Calculated properties

| Crystal | Symmetry | Case | Theory | Remark | Result |
|---|---|---|---|---|---|
| one Cu atom on free-standing monolayer h-BN with a 21.8° tilt boundary of pentagons and heptagons, with B-B bonds | - | where it lands from above | r2SCAN+rVV10 | this method missed its lab check | vertical displacement from the sheet midplane, upward positive 2.11 Å |
| reaction Ti(N(CH3)2)* → Ti* + N(CH3)2* on Si-terminated TiSi(210) (axes b < c < a) | - | - | RPBE//rev-vdW-DF2 | this method puts whole depositions too far uphill | ΔrE for separately adsorbed species 0.94 eV |
| InGaZnO4 with an amorphous structure | - | O atom (bonded to 1 In, 1 Ga and 1 Zn; 3.62 Å from the defect) at an O vacancy (charge +2; the missing O was bonded to 2 In and 1 Ga; nearest metals In at 2.3 Å, Ga at 2.9 Å, In at 3.0 Å, Ga at 3.7 Å and Ga at 3.8 Å) | r2SCAN | not checked against measurements; a learned potential made the glass; without the cell's charged background, about 0.2 eV higher per unit of positive charge; with the core hole its sign may differ | initial-state O 1s core-level binding energy shift relative to the O average in the defect-free film -0.01 eV; initial-state O 1s core-level binding energy shift relative to the same atom in the defect-free structure 0.23 eV |
| β-Ga2O3 | C2/m | interstitial C, net spin 1 μB at charge +3 and 0 μB at charge +2, in a metastable form at charge +2 | HISS | one charge is never the lowest (negative U); a lower electronic state was found; such values missed their lab check | E_opt (vertical), electron photoionization to the conduction band from charge +2 4.90 eV |
| the reaction TiI4* + H* → TiI3* + HI* on Al-terminated Al3Ti(110) | - | - | rev-vdW-DF2 | this method puts whole depositions too far uphill | ΔrE for separately adsorbed species 1.34 eV |
| Mo + Te system (two neutral atoms in free space) | - | lowest state identified, atoms colliding head-on, vs. initial relative kinetic energy | scalar-relativistic Hartree-Fock | not checked against measurements | minimum interatomic separation R_min in a collision at 1000 eV 0.709 Å; minimum interatomic separation R_min in a collision at 3000 eV 0.507 Å |
| zincblende silicon carbide | - | silicon-site beryllium (Be_{Si}), chemical potentials referenced to the elemental phases | rev-vdW-DF2 with HSE06 band edges | not checked against measurements | formation energy with the Fermi level at midgap 3.33 eV; preferred defect charge q with the electron chemical potential at mid-gap -1 e |
| amorphous 1:3:6 indium-gallium-zinc oxide | - | O atom (neighbours Ga at 1.87 Å (which has 3 O), Ga at 1.96 Å (5 O), Zn at 2.19 Å (4 O), In at 2.32 Å (6 O); 4.8 Å from the defect) at an O vacancy holding one H (charge 0; as H on metal; the missing O was bonded to 1 Ga and 3 Zn; nearest metals Ga at 1.8 Å, Zn at 1.9 Å, Zn at 2.2 Å, Zn at 2.7 Å and Zn at 3.3 Å) | HSE06 on r2SCAN geometries | not checked against measurements; a learned potential made the glass; this form is never the stable one in HSE06 | isotropic hyperfine interaction constant of the ¹⁷O nucleus -42.5 MHz; ¹⁷O hyperfine principal value (smallest in magnitude) -32.0 MHz; ¹⁷O hyperfine coupling Ayy (intermediate-magnitude principal value) -32.3 MHz; ¹⁷O hyperfine tensor eigenvalue of greatest magnitude -63.1 MHz |
| amorphous HfO2 with 6.7 OH per nm² | - | reaction HfCl4 → HfCl3* + Cl* at a full inhibitor layer of hexanethiol (bound by HexSH + OH* → C6H13S* + H2O; 4.2 per nm²), less one molecule per cell,, 1.19 nm² cell, gas at 10 Pa | transition-state theory on HSE06-D3(BJ)//r2SCAN+rVV10 | not checked against measurements; an unconfirmed saddle; one patch of a glass that a learned potential made; with estimated vibrations | base-10 logarithm of the unimolecular rate constant from the adsorbed state in s⁻¹ at 250 °C 1.8 |
| the gas-phase dissociation MgO → Mg + O | - | - | B2GP-PLYP-D3(BJ)//ωB97X-D3(BJ) | not checked against measurements | BDE at 0 K 2.23 eV |
| electron attachment to an isolated SiH(NCO) molecule with dissociation into neutral SiH and the NCO⁻ anion | - | - | r2SCAN-D4//ωB97X-D3(BJ) | not checked against measurements | 0 K thermochemical limit for the reaction 1.25 eV |
| a-SiN:H with 20 at.% H (Si44N62H26 model) | - | reaction Si-N + NH3 → Si-NH2 + H-N of one molecule with one Si-N bond, minimum from a search over such bonds | PBE0-D3(BJ) on r2SCAN+rVV10 geometries | barely checked against measurements; the glass is a bond-switching model; probably about 0.2 eV too low, to judge by coupled cluster on molecules; includes a lasting rearrangement of the glass | energy of the transition state with respect to the separated reactants (free molecule and glass) 0.09 eV |
| 2L SnS2 with antiparallel AbC-AcB stacking order | - | ε_biaxial = +4%, registry given bottom first, anions in caps | LDA | not checked against measurements | theoretical band gap 1.08 eV |
| amorphous TiO2 with 4.1 OH per nm² | - | methoxo(methyl)bis(methylcyclopentadienyl)hafnium adsorbed, 1.46 nm² cell | HSE06-D3(BJ)//r2SCAN+rVV10 | not checked against measurements; one patch of a glass that a learned potential made | E_ads of the molecule (negative = bound) -1.79 eV |
| amorphous SiO2 with 4.1 OH per nm² | - | Si atom (bonded to 2 H, and to O of the surface) of intact adsorbed SiH2, coverage 0.69 per nm² | r2SCAN+rVV10 | one small patch, and a learned potential made the glass; the surface is metastable, as it has a lower form; at best metastable, as a reacted form is lower | r(Si-H) 1.51 Å; d(Si–O_surf) 1.99 Å; height along the surface normal, measured from the adsorbate-free slab's topmost heavy atom -0.3 Å |
| Al(C2H5) adsorbed on Al/Sc-terminated Al3Sc(111) | - | - | optB88-vdW//rev-vdW-DF2 | the same calculation in rev-vdW-DF2 missed its lab check | formation energy w.r.t. Al(s) + CH4(g) + H2(g) 0.66 eV |
| bixbyite In2O3 | Ia-3 | Fe on In's site, on the In site with 6 O neighbours at a mean 2.19 Å, net spin 4 μB at charge +1 and 5 μB at charge 0 | HSE06 | the host also self-traps holes; such energies were too low in their lab check | vertical optical ionization energy, hole to the valence band, initial charge state +1 1.82 eV |
| otherwise H-terminated Si(001)-(2×1) | - | reaction SiH2Cl2(g) → SiH2Cl* + Cl* (dissociative adsorption; SiH2Cl goes to the Si atom and Cl to the Ge atom) at neighbouring atoms of two dimers in one row (bare Si and bare Ge), 2.36 nm² surface cell | transition-state theory on rev-vdW-DF2//r2SCAN+rVV10 | r2SCAN+rVV10 missed its lab check on barriers | lg(r/s⁻¹) per free surface site, gas → TS, 1 Torr, 400 °C 3.4; lg(r/s⁻¹) per free surface site, gas → TS, 1 Torr, 600 °C 3.0; lg(r/s⁻¹) per free surface site, gas → TS, 1 Torr, 800 °C 2.8; lg(r/s⁻¹) per free surface site, gas → TS, 1 Torr, 1000 °C 2.7 |
| beta-silicon nitride | - | titanium–phosphorus defect pair (Ti_{Si}–P_{Si}), charge state 0, C1 symmetry | r2SCAN | - | shortest P–N bond length at the defect 1.583 Å; net spin magnetic moment 1 μ_B |
| w-Al0.67Sc0.33N:Lu with Lu at 12.5% of cation sites | - | fully relaxed, single Al26Sc16Lu6N48 SQS, single domain | r2SCAN | the same calculation in r2SCAN+rVV10 missed its lab check | d33 35.3 pm/V; d31 -12.7 pm/V; d15 -1.9 pm/V; effective piezoelectric coefficient d33,f of a clamped film along c 16.19 pm/V |
| gaseous CoCl2(C2H4) | - | name: dichloro(ethylene)cobalt | PBE0-D3(BJ)//ωB97X-D3(BJ) | not checked against measurements; a ground state's spin is unsure | adiabatic ionisation potential (AIP) 9.21 eV |
| reaction MoF5(NCO)(g) + e⁻ → MoF4(NCO)⁻(g) + F(g) | - | - | r2SCAN-D4//ωB97X-D3(BJ) | not checked against measurements | 0 K thermochemical limit for the reaction 0.87 eV |
| 2 QL α-In2Se3 film (octahedral sides out, tetrahedral sides in) sheared from AcBbA BcCaB to AcBbA CaAbC stacking order | - | 0.5 GPa out-of-plane compression, bottom-to-top site notation, anions capitalized | rev-vdW-DF2 | not checked against measurements | 2D stiffness coefficient C11 of a single layer 66.2 N/m; 2D stiffness coefficient C12 of a single layer 25.6 N/m |
| an intermediate of the gas-phase silylation RhCl(PF3)2 + SiH2Cl2 → Rh(SiHCl2)(PF3)2 + HCl | - | singlet, whose only reacting bonds are the old Rh-Cl and the new Rh-Si | ωB97X-D3(BJ) | - | r_H–Cl (bond formed during the reaction) 3.83 Å; Mayer bond order of the H–Cl bond formed in the reaction 0.04 |